Simulation summary

Mn5Si3-type Y5Si3, rhodium-on-silicon substitution (Rh_Si), 1 of 12 replaced / r²SCAN+SOC (remark: doubtful: it includes the strain energy of another functional's geometry) / substitution energy: 0.69 eV
CrCu2Se4, aluminum-on-copper substitution (Al_Cu) in a sheet, 1 of 8 replaced / DFT-PBEsol / total spin moment ms of the cell: 2 Bohr magnetons / maximum local spin moment: 1.084 Bohr magnetons
MnCuYTe3 (Cmcm), gallium-on-manganese substitution (Ga_Mn), 1 of 6 replaced / MVS / mean density of states in a window of roughly ±0.4 eV centred on EF: 0.244 states/eV per atom / spin polarization near the Fermi level: 49.31 % / total spin moment ms of the cell: 24.18 Bohr magnetons / maximum local spin moment: 4.349 Bohr magnetons
Mo3NbTa4 (Pmmm), neutral molybdenum-on-tantalum antisite defect (Mo_Ta) (next to 4 Mo and 4 Nb), 32-atom simulation cell, with respect to the elemental phases / r²SCAN+SOC (remark: doubtful: it includes the strain energy of another functional's geometry) / defect formation energy: -0.19 eV
Al3CuY3Ge2 (P-62m) / r²SCAN-L (remark: doubtful: it includes the strain energy of another functional's geometry) / formation enthalpy: -0.69 eV/atom
BiY4Te3 (I4/mmm), neutral yttrium vacancy defect (v_Y) (next to 1 Bi and 5 Te), 40-atom supercell / DFT (LDA) / mean density of states in a window of roughly ±0.4 eV centred on EF: 0.500 states/eV per atom
WTiMo2Se7S (P1), close pair / DFT-r2SCAN / mean density of states in a window of roughly ±0.4 eV centred on EF: 0.327 states/eV per atom
TaZr3Y3N8 (R-3m), niobium-on-zirconium substitution (Nb_Zr), 1 of 12 replaced / DFT-HSE06 / mean density of states in a window of roughly ±0.4 eV centred on EF: 0.140 states/eV per atom
Hf2Mg2SbAs (Cmcm) / DFT-PBEsol / mean density of states in a window of roughly ±0.4 eV centred on EF: 0.419 states/eV per atom / GH: 40.89 GPa / E_VRH: 104.8 GPa / highest zone-center phonon frequency of the computed cell: 281.2 cm^-1 / mixing energy relative to MgHfSb and MgHfAs in the I4/mmm structure: 18.63 meV atom⁻¹ / Poisson's ratio (Hill): 0.282
Bi3TeSe3 (P21/m), molybdenum-on-bismuth substitution (Mo_Bi) (next to 4 Se and 2 Te), 1 of 12 replaced / DFT (LDA) (remark: doubtful: the run may have ended in a false, metastable or unconverged electronic or spin state) / mean density of states in a window of roughly ±0.4 eV centred on EF: 0.579 states/eV per atom / total spin moment ms of the cell: 0.000 Bohr magnetons / maximum local spin moment: 0.000 Bohr magnetons
VMoSe4 (Pm) / DFT-r2SCAN / mean density of states in a window of roughly ±0.2 eV centred on EF: 0.569 states/eV per atom
ZnLa8, (110) thin film, thickness ≈ 8 Å, indexed as {100} in the underlying cubic cell, Sm substituted for the outermost La / DFT-PBEsol / average nearest-neighbor distance ⟨dNN⟩: 3.283 Å / thickness d from the bottommost to the topmost atom: 4.806 Å / distance from a substituted site to the nearest host atom in the film: 3.204 Å
Pt2Hf3Mg (Pmc21) / OFR2 (remark: doubtful: it includes the strain energy of another functional's geometry) / formation enthalpy: -0.77 eV/atom
SnAu3Mg2Sr3(1 1 0) surface (Amm2), 8.2 Å slab / r²SCAN+D3(BJ)+SOC / mean density of states in a window of roughly ±0.2 eV centred on EF: 0.492 states/eV per atom
La5Sb3Br (P63/mcm), neutral bromine vacancy defect (v_Br), 36-atom supercell / optB88-vdW / mean density of states in a window of roughly ±0.4 eV centred on EF: 0.785 states/eV per atom
Pt3Ni3Ge4 (Amm2), neutral Ni vacancy (9-fold site), 30-atom cell / DFT-r2SCAN / average outward breathing displacement of the defect's nearest neighbours: -0.036 Å / maximum change in position of a host atom: 0.058 Å
Sc6Sb5Se (C2/m) / DFT-HSE06 / calculated band gap: 0.00 eV
PtSi3As2 (P1), palladium-on-platinum substitution (Pd_Pt) (site 2 of 2), 1 of 6 replaced / GW (G0W0 from r²SCAN) / calculated largest gap near EF: 0.812 eV / calculated highest occupied to lowest unoccupied eigenvalue gap: 0.812 eV
AlGa2Pd4Ca (R-3m), neutral palladium vacancy defect (v_Pd) (14-fold site), 32-atom simulation cell, with respect to the elemental phases / DFT-PBEsol / defect formation energy: 1.77 eV
GaNbO4 (C2/m), S substituting for O (site 1 of 4), 1 in 24 / DFT-PBEsol / calculated largest gap near EF: 2.542 eV / calculated highest occupied to lowest unoccupied eigenvalue gap: 2.542 eV
PdCa3Ba (Pm-3m), cadmium-on-palladium substitution (Cd_Pd), 1 of 8 replaced / DFT-r2SCAN (remark: doubtful) / substitution energy: 1.18 eV
Sn3PtBa (I4mm), gallium-on-tin substitution (Ga_Sn) (8-fold site), 1 of 15 replaced / optB88-vdW / mean density of states in a window of roughly ±0.4 eV centred on EF: 0.361 states/eV per atom
ZnIr3 (Imm2) / DFT-PBEsol / V/N: 13.9 Å^3/atom
Mn3N2 (manganese(II) nitride) (P4/mmm) / DFT-r2SCAN / cell parameter a: 2.962 Å / c: 12.06 Å